DFT results

Crystal & Case & Method & Remark & Substitution energy E$_{sub}$ [eV] \\
\hline
WC-type NbN & $\mathrm{Ru_{Nb}}$ center, 1 in 18 & AM05 & doubtful: it includes the strain energy of another functional's geometry & 3.67 \\